Computed values

formula & space group & case & functional & calculated blueshift of the optical absorption onset from the electronic band gap [eV] & calculated Kane energy E_P of the lowest direct interband transition [eV] & difference in optical absorption threshold between polarizations [eV] & optical absorption coefficient α at 589 nm [per μm] & maximum theoretical power conversion efficiency (PCE) of a solar absorber layer 500 nm thick [%] & RI at 589 nm \\
\hline
TlPb2S2Br & C2/m & gap: own, wavelength: 589, thickness: 500 & r²SCAN+rVV10 & 0.36 & 0.10 & 0.37 & 3.86 & 21.9 & 3.62 \\